Simulation summary

When Hf9AlSi4 [Fmmm] is calculated with r2SCAN, the average volume per atom is 18.5 Å³ per atom.
When Hf3Zr2Hg2C2N2 [R-3m] is calculated with PBEsol, the ΔEf is -1.16 eV atom⁻¹.
We ran r2SCAN+rVV10 on the (0001) surface plane of In1 Nb2 S4 Sn1 [#164] and found that its E_vac − EF is 6.14 eV.
We ran r2SCAN on Ca1 Cu2 Ni1 Sr2 [#63] and found that its mass density is 4.28 g/cc, its energy relative to the most stable decomposition products is 58 meV/atom, its atomization energy per atom is 3.05 eV atom⁻¹ and its electronic DOS g(EF) is 0.44 per eV per atom.